Calculated properties

## diamond cubic elemental silicon (No. 227), nearest-neighbor S_Si–S_Si pair, spin state with total moment 1 μB for defect charge +1 and 0 μB for defect charge 0
HSE06 hybrid DFT results
remark: depends on the cell's size; such values missed their lab check
structural relaxation energy of the q = +1 state from the atomic positions of the q = 0 state: 0.01 eV
Huang-Rhys parameter for charge state +1, from the relaxed geometry of charge state 0: 0.52
effective phonon energy ħΩ in charge state +1, along the +1/0 configuration coordinate: 26 meV
structural relaxation energy of the q = 0 state from the atomic positions of the q = +1 state: 0.01 eV
Huang-Rhys parameter for charge state 0, from the relaxed geometry of charge state +1: 0.50
effective phonon energy ħΩ in charge state 0, along the +1/0 configuration coordinate: 25 meV

## WSe2 monolayer, one impact of a neutral 5 eV H atom, incident along the normal, aimed at a point 0.1 Å from the highest W atom, on a line that passes 1.84 Å from Se at the top and 1.87 Å from Se at the top, slab at 0 K, at the moment of the greatest force on the projectile
r2SCAN+rVV10 on r2SCAN geometries results
remark: not checked against measurements; one trajectory, not a mean
relative potential energy (reference: substrate at rest, projectile far from the surface): 4.91 eV

## amorphous ternary oxide containing gallium and zinc in a mole ratio of 1 to 1, O atom (neighbours Ga at 1.83 Å (which has 4 O), Zn at 1.94 Å (4 O), Zn at 1.99 Å (4 O)), quenched, defect-free, sample ID 7, 1 eV broadening applied, energy calibrant: measured ZnO peak
LAK with a full core hole on r2SCAN geometries results
remark: such values missed their lab check; a learned potential made the glass
O K-edge XANES onset energy at σ = 0.25 Mb: 532.12 eV
normalized first moment of the O K-edge XAS spectrum over 528–548 eV: 538.49 eV
O K-edge XANES peak energy (peak 1 of 2): 534.6 eV
O K-edge absorption peak energy (2nd of 2 peaks): 540.8 eV

## MoCl5* → MoCl4* + Cl* step on Si-terminated t-MoSi2(112) at a CH3 precoverage of 6.5 nm⁻², surface cell area 1.24 nm²
RPBE//rev-vdW-DF2 results
remark: the layer has a lower arrangement that the search missed; the surface itself rearranges; may include a further rebuilding of the surface; any barrier to entering the layer is left out
apparent activation barrier, referenced to the gas-phase reactant: 0.57 eV

## a free-standing (100) film of 6 cation layers cut from polar orthorhombic (Pca21) Hf0.5Zr0.5O2, polar axis c, Hf and Zr in alternate planes, with 2 H2O taken up on each face per 26 Å² cell
HSE06 on r2SCAN+rVV10 geometries results
remark: not checked against measurements; the bare film is only metastable; sensitive to the arrangement of H
ionization energy shift with respect to the bare film (referenced to the bulk band edge, average of both faces): -1.65 eV

## rutile stannic oxide, Cr_Sn center, most favourable atomic arrangement for each defect charge
r2SCAN meta-GGA results
remark: the spin is unsure; the supercell may bias an open shell's anisotropy; not checked against measurements
slope of defect formation energy vs. (001) biaxial tensile strain, charge state +1, Fermi level at VBM: 133 meV/%
∂E_form/∂ε for [100] uniaxial loading with free lateral relaxation, tensile strain positive, charge +1, Fermi energy at the VBM: 27 meV/%

## aqueous oxidation of the Si-Si bond of SiH(OSiH3)(SiH3)-SiH3 (a cluster model of silicon's native oxide) by peracetic acid with HF, 3 more explicit waters, c(etchant) = 1 mol/L, etchant preassembled, oxidation in multiple steps
r2SCAN-D4/SMD//B3LYP-D4 results
remark: this method missed its lab check; the change with temperature is unreliable
decadic logarithm of the Eyring–Polanyi rate per bond in s⁻¹ at 80 °C with the pre-formed etchant complex at 1 mol dm⁻³: 0.4

## HF2⁻-induced Ge–Ge cleavage of Ge(GeH3)(OH)2-GeH3 in water (cluster model for Ge), explicit solvation by 6 further H2O, 1 mol dm⁻³ etchant, by an associative mechanism
ωB97M-V/SMD//B3LYP-D4 results
remark: this method missed its lab check; in ωB97M-V/SMD it lies below a neighboring minimum, so is no barrier from that side
free energy of the H-transfer transition state TS3 relative to the isolated reactants at 25 °C: 110.4 kJ/mol

## gaseous SnF(NH2)3, name: triamidofluorotin
G0W0@ωB97X-D3(BJ)//ωB97X-D3(BJ) results
remark: not checked against measurements
E_B of occupied level 2 (numbered from the HOMO, degenerate levels grouped): 13.3 eV
E_B of occupied level 3 (numbered from the HOMO, degenerate levels grouped): 14.1 eV
E_B of occupied level 4 (numbered from the HOMO, degenerate levels grouped): 14.5 eV
E_B of occupied level 5 (numbered from the HOMO, degenerate levels grouped): 16.7 eV
E_B of occupied level 6 (numbered from the HOMO, degenerate levels grouped): 17.4 eV
E_B of occupied level 7 (numbered from the HOMO, degenerate levels grouped): 26.7 eV

## the gas-phase dissociation PtCl2(PMe3) → PtCl(PMe3) + Cl
r2SCAN-D4//ωB97X-D3(BJ) results
remark: not checked against measurements; includes a large, rough spin-orbit shift
D_0: 3.69 eV

## lone V atom on a substrate-free pristine 1T-SnS2 single layer
HSE06+rVV10 on r2SCAN+rVV10 geometries results
remark: the same calculation in r2SCAN+rVV10 missed its lab check; may not be converged; a lower state that displaces an atom of the sheet isn't counted
binding energy at the most stable site, relative to the free atom (positive = bound): 4.05 eV

## reaction ZrCp2Cl2* + H* → ZrCp2Cl* + HCl* on Si-terminated ZrSi2(021) (axes c < a < b)
harmonic transition-state theory on RPBE//rev-vdW-DF2 results
remark: a lower path, on which other bonds change too, may exist; the barrier may be far too high, as the path may not begin at the reactant's lowest pose
log10 of the forward rate coefficient in s⁻¹ per surface site at 200 °C, for unit coverages of the reactants: -4.1
log10 of the forward rate coefficient in s⁻¹ per surface site at 300 °C, for unit coverages of the reactants: -1.1
log10 of the forward rate coefficient in s⁻¹ per surface site at 400 °C, for unit coverages of the reactants: 1.1
common logarithm of the rate constant of the back reaction in s⁻¹ per site, at 300 °C and unit coverages: 9.7

## β-Si3N4(0001) with 6.0 NH2 and 6.0 NH per nm², reaction N-SiHCl2* + NH2 → N-SiHCl(NH2)* + Cl (ligand's substitution by a radical; following N-H* + SiHCl3 → N-SiHCl2* + HCl; the grafted Si is bonded to one NH of the surface), 1.50 nm² cell
transition-state theory on HSE06-D3(BJ)//r2SCAN+rVV10 results
remark: not checked against measurements; a barrierless path may exist; a higher saddle may lie on the way; a lower path may exist
log rate (base 10, s⁻¹ per free site) with the gas at 1 Torr as the initial state, at 100 °C: -1.6
log rate (base 10, s⁻¹ per free site) with the gas at 1 Torr as the initial state, at 200 °C: -0.8
log rate (base 10, s⁻¹ per free site) with the gas at 1 Torr as the initial state, at 300 °C: -0.2
log rate (base 10, s⁻¹ per free site) with the gas at 1 Torr as the initial state, at 400 °C: 0.2

## sapphire (aluminium oxide), nearest-neighbor Si_Al–Hf_Al pair, charge -2, atom: Hf with 6 O at 1.98 to 2.24 Å, part of the defect
r2SCAN meta-GGA results
QTAIM atomic charge of Hf in the ground state: 2.38 e

## aqueous oxidation of the Si-Si bond of SiH2-SiH2 in the ring SiH2(SiH2)5 (a cluster model of amorphous silicon) by peracetic acid, +3 explicit H2O, 1 M etchant, 1-step oxidation
PBE0-D3(BJ)/SMD//B3LYP-D4 results
remark: this method missed its lab check; the change with temperature is unreliable
per-bond log10 TST rate (rate in s⁻¹) for 1 M etchant at T = 80 °C: -4.1

## surface decomposition of NH3* to NH2* + H* on the Al termination of NiAl(100)
harmonic transition-state theory on rev-vdW-DF2 results
remark: this method missed its lab check on barriers
log10 of the rate constant of the forward reaction in s⁻¹ at 200 °C: 5.6
log10 of the rate constant of the forward reaction in s⁻¹ at 300 °C: 6.8
log10 of the rate constant of the forward reaction in s⁻¹ at 400 °C: 7.6
common logarithm of the rate constant of the back reaction in s⁻¹ per site, at 300 °C and unit coverages: -2.1
log₁₀ of the surface reaction probability per collision from the gas phase at 300 °C: 0.0

## ZrN (Fm-3m), under a constant hydrostatic tension of 2 GPa, in tension along [111], other stresses relaxed, stress and strain counted from the hydrostatic state
r2SCAN meta-GGA results
remark: past the first instability in r2SCAN
H(ε = 35%) − H(ε = 0) in tension: 1238.7 meV per atom
H(ε = 37.5%) − H(ε = 0) in tension: 1393.0 meV per atom
H(ε = 40%) − H(ε = 0) in tension: 1550.7 meV per atom
H(ε = 42.5%) − H(ε = 0) in tension: 1710.0 meV per atom
H(ε = 45%) − H(ε = 0) in tension: 1869.6 meV per atom
H(ε = 47.5%) − H(ε = 0) in tension: 2027.2 meV per atom

## amorphous In-Ga oxide (In:Ga = 3:1), O atom (neighbours In at 2.14 Å (which has 5 O), In at 2.17 Å (6 O), In at 2.26 Å (6 O), In at 2.40 Å (6 O)), defect-free, quenched sample 4, 1 eV broadening, energy scale calibrated to ZnO's measured peak
r2SCAN with a full core hole results
remark: such values missed their lab check; a learned potential made the glass
O K-edge XANES onset energy at σ = 0.25 Mb: 531.56 eV
normalized first moment of the O K-edge XAS spectrum over 528–548 eV: 537.94 eV
O K-edge XANES peak energy (peak 1 of 2): 533.3 eV
O K-edge absorption peak energy (2nd of 2 peaks): 537.2 eV

## amorphous ternary oxide containing gallium and zinc in a mole ratio of 2 to 1, Ga atom (bonded to 5 O; 3.90 Å from the defect) at an O vacancy (charge +2; the missing O was bonded to 3 Ga; nearest metals Ga at 2.7 Å, Ga at 2.7 Å, Ga at 3.3 Å, Zn at 3.3 Å and Ga at 3.3 Å)
HSE06 on r2SCAN geometries results
remark: such values missed their lab check; a learned potential made the glass
⁷¹Ga quadrupolar coupling constant C_Q: 4.6 MHz

## Ti(N(CH3)2)Cl2 adsorbed on Si-terminated C49-TiSi2(021) (axes a < c < b)
rev-vdW-DF2 results
sum of net atomic Bader charges over the adsorbate: -0.17 e
adsorption-induced work function shift Δφ for a surface area of 1.36 nm² per adsorbate: -0.26 eV
highest harmonic wavenumber of the adsorbate: 3032 cm⁻¹

## a-InGaZnO4 (6.9 OH/nm²), band of the O-H stretch of OH bonded to Ga and In (one mode per cell) at the reacting site after the step O-H* + O-SiH2(NEt2)* → (O)2SiH2* + HNEt2 (earlier: SiH2(NEt2)2 binds at O-H and loses NEt2 as HNEt2), cell area 1.2 nm²
r2SCAN+rVV10 results
remark: not checked against measurements; one small patch, and a learned potential made the glass; the product may have lower forms
infrared intensity I_⊥ (per cell, field perpendicular to the surface plane): 5.3 km/mol

## In-Ga-Zn oxide (amorphous, 1:3:2 metal atomic ratio), O atom (bonded to 1 In and 2 Ga; 3.31 Å from the defect) at interstitial H (charge -1; as a hydroxyl; nearest metals Zn at 2.7 Å, Ga at 2.7 Å, Ga at 2.9 Å, In at 2.9 Å and Ga at 3.2 Å)
HSE06 on r2SCAN geometries results
remark: such values missed their lab check; a learned potential made the glass; metals trap two of the electrons, and in HSE06 such forms are almost never as stable as charge +1
electric quadrupole coupling constant C_Q of the O-17 nucleus: 5.27 MHz

## orthorhombic MgZnO2 (No. 26), Ca_Mg center, ordered alloy
r2SCAN with HSE06 band edges results
max. stable charge state q: 1 e
lowest stable charge state: 0.00 e

## oxalic acid cleavage of the Ge-O bond in Ge(OH)3-OGe(OH)3, a cluster model of GeO2, in aqueous solution, explicit solvation by 3 further H2O, 1 mol dm⁻³ etchant, by an associative mechanism
LC-ωPBE-D3(BJ)/SMD//B3LYP-D4 results
remark: this method missed its lab check; the vibrations don't confirm a saddle
Gibbs energy of the sixth activated complex (Ge-O cleavage) minus the summed Gibbs energies of the isolated reactants at 25 °C: 36.8 kJ/mol

## breakdown of COH already adsorbed on Al/Ru-terminated RuAl(110) into OH* and adsorbed C
RPBE//rev-vdW-DF2 results
remark: not checked against measurements
ΔE_rxn (species adsorbed separately): -0.20 eV

## surface-hydroxylated m-HfO2(-111) (2.3 OH_t and 2.3 OH_br per nm²), O atom (in C5CrO5; bonded to C; O-C 1.14 Å; one of 2 alike) of the adsorbed product of the step Cr(CO)6 → Cr(CO)5* + CO, adsorbed at a surface density of 0.76 × 10¹⁴ per cm²
PBEsol ΔSCF on r2SCAN+rVV10 geometries results
remark: not checked against measurements; the product may have lower forms; less sure, as electrons probably drifted into a level that the hole pulls down
O 1s BE shift (reference: O attached to C in Cr(CO)6 vapor): -1.12 eV

## gaseous NiH(dmamp), name: (1-dimethylamino-2-methyl-2-propoxo)hydridonickel
ωB97M-V//ωB97X-D3(BJ) results
remark: not checked against measurements
first adiabatic ionization energy: 7.93 eV
vertical electron affinity (VEA): 0.48 eV
EA (adiabatic): 0.88 eV
VDE of the anion: 1.07 eV

## In-Ga-Zn oxide (amorphous, 2:2:1 metal atomic ratio), O atom (of a hydroxyl; neighbours Ga at 1.93 Å (which has 4 O), Zn at 2.05 Å (4 O), In at 2.24 Å (6 O); H at 0.980 Å; 0.98 Å from the defect) at interstitial H (charge +1; as a hydroxyl; nearest metals Ga at 2.4 Å, Zn at 2.6 Å, In at 2.7 Å, Ga at 2.8 Å and In at 2.9 Å)
r2SCAN with a full core hole results
remark: such values missed their lab check; a learned potential made the glass
shift in the O K-edge absorption threshold with respect to the same atom without the defect: 2.50 eV
O K-edge absorption centroid shift relative to the same atom without the defect: 0.94 eV

## zinc-blende boron nitride, K_B center
r2SCAN with HSE06 band edges results
max. stable charge state q: 2 e
lowest stable charge state: -2 e

## wurtzite CdSe (P63mc) with I on 2.78% of the Se sites (4.9×10²⁰ cm⁻³), periodic array of neutral dopants, at the undoped r2SCAN+rVV10 lattice, no spin-orbit coupling
HSE06 on r2SCAN geometries results
remark: not checked against measurements
scattering potential of the dopant for conduction electrons (product of cell volume and r.m.s. matrix element, wave vector change 0.45 Å⁻¹, 0.98 eV from the band edge): 7 eV Å³

## wurtzite aluminium nitride (No. 186), nearest-neighbor Vac_N–Be_Al pair, charge -1, spin 1/2, about Cs symmetry, nucleus: N with 4 Al at 1.86 to 1.94 Å, 4.78 Å from the atom with the most spin, mean of 2 alike
HSE06 hybrid DFT results
remark: the sign means little, as η is near 1
quadrupolar coupling constant C_Q for nitrogen-14: 0.20 MHz
asymmetry parameter η: 0.98

## gaseous Ga(MeCp), name: (methylcyclopentadienyl)gallium
G0W0@ωB97X-D3(BJ)//ωB97X-D3(BJ) results
remark: not checked against measurements
E_B of occupied level 8 (numbered from the HOMO, degenerate levels grouped): 14.6 eV
E_B of occupied level 9 (numbered from the HOMO, degenerate levels grouped): 14.8 eV
E_B of occupied level 10 (numbered from the HOMO, degenerate levels grouped): 16.7 eV
E_B of occupied level 11 (numbered from the HOMO, degenerate levels grouped): 17.6 eV
E_B of occupied level 12 (numbered from the HOMO, degenerate levels grouped): 18.0 eV
E_B of occupied level 13 (numbered from the HOMO, degenerate levels grouped): 21.3 eV